Simulation summary

| formula | space group | system | functional | remark | result |
|---|---|---|---|---|---|
| magnesium hexafluorostannate (MgSnF₆) | R3̄ | p-type transport | r2SCAN+SOC | The holes are so heavy that they may hop rather than move in bands, which the calculation assumes | Seebeck coefficient (1e+18 cm⁻³ doping, 900 K) 938 uV/K; Seebeck coefficient (1e+19 cm⁻³ doping, 900 K) 739 uV/K; Seebeck coefficient (1e+20 cm⁻³ doping, 900 K) 541 uV/K; Seebeck coefficient (1e+21 cm⁻³ doping, 900 K) 342 uV/K |
| RbLuSe2 | R-3m | electrons | HSE06+SOC | - | Seebeck coefficient (1e+18 cm⁻³ doping, 300 K) -520 uV/K; Seebeck coefficient (1e+19 cm⁻³ doping, 300 K) -324 uV/K; Seebeck coefficient (1e+20 cm⁻³ doping, 300 K) -144 uV/K; Seebeck coefficient (1e+21 cm⁻³ doping, 300 K) -38 uV/K |
| MgMoN2 | P63/mmc | at 300 K | r2SCAN | - | median heat-carrier speed in the most thermally conductive direction 3.8 km s⁻¹; median heat-carrier lifetime in the most thermally conductive direction 15 ps |
| ilmenite-type zinc metastannate | R3̄ | - | r2SCAN | - | dE_g/dT due to thermal expansion at 300 K -0.15 meV/K; band gap shift due to zero-point lattice expansion -39 meV; thermal expansion contribution to the band gap renormalization at 300 K (including zero-point expansion) -65 meV |
| CoMoO₃(SeO₃)·H₂O | P1̄ | - | HSE06 | - | optical permittivity ε_opt 3.74; refractive index 1.93; refractive index anisotropy (Δn) 0.146; normal-incidence reflectance below the band gap 0.101; electronic part of the polarisability (αel) 15.5 Å³ per formula unit |
| LaY3V4O16 | C222 | at 300 K | r2SCAN | - | κ_lat (a axis) 7.1 W/(m K); lattice contribution to the b-axis thermal conductivity 5.1 W/(m K); κL along c 5.2 W/(m K) |
| SnV₄O₁₂ (tin vanadium oxide) | C2 | conduction-band electrons | r2SCAN+SOC | The electrons are so heavy that they may hop rather than move in bands, which the calculation assumes | Seebeck coefficient (1e+18 cm⁻³ doping, 900 K) -824 uV/K; Seebeck coefficient (1e+19 cm⁻³ doping, 900 K) -626 uV/K; Seebeck coefficient (1e+20 cm⁻³ doping, 900 K) -427 uV/K; Seebeck coefficient (1e+21 cm⁻³ doping, 900 K) -229 uV/K |
| Ruddlesden-Popper Ti₂Ca₃O₇ | - | p-type transport | HSE06+SOC | The holes are so heavy that they may hop rather than move in bands, which the calculation assumes | Seebeck coefficient (1e+18 cm⁻³ doping, 600 K) 849 uV/K; Seebeck coefficient (1e+19 cm⁻³ doping, 600 K) 650 uV/K; Seebeck coefficient (1e+20 cm⁻³ doping, 600 K) 452 uV/K; Seebeck coefficient (1e+21 cm⁻³ doping, 600 K) 253 uV/K |
| HgCd2Te3 | Cc | - | r2SCAN+SOC | The undoped crystal's own electrons and holes change the coefficient by 10 μV/K or more up to 10¹⁸ per cm³ at 600 K and up to 10¹⁹ at 900 K, and the second set's often at heavier doping and lower temperature too. Those values, of which some even have their sign reversed, hang on the gap, and on giving electrons and holes the same relaxation time. r2SCAN usually makes a gap too narrow. HSE06 gives these bands a gap of 0.72 eV | carrier concentration n = p in the undoped material at 300 K 1.2e+15 cm^-3; carrier concentration n = p in the undoped material at 600 K 1.6e+17 cm^-3; carrier concentration n = p in the undoped material at 900 K 1.1e+18 cm^-3 |
| CsGdS2 | R-3m | at 600 K | r2SCAN+rVV10 | - | median MFP of heat-carrying phonons 12 nm; median heat-carrier speed 2.0 km s⁻¹; median lifetime of the phonons responsible for heat conduction 5.3 ps |
| CuBS₂ | I4̄2d | conduction-band electrons | r2SCAN+SOC | - | maximum power factor divided by relaxation time at 300 K with a Seebeck coefficient magnitude of at least 100 μV/K 3.0 ×10¹⁰ W/(m K² s); maximum power factor divided by relaxation time at 600 K with a Seebeck coefficient magnitude of at least 100 μV/K 34 ×10¹⁰ W/(m K² s) |
| ZnMnCr4S8 | F-43m | - | r2SCAN | - | mean onsite force constant of the zinc atoms 97 N/m; mean onsite force constant of the manganese atoms 126 N/m; mean onsite force constant of the chromium atoms 197 N/m; mean onsite force constant of the sulfur atoms 154 N/m |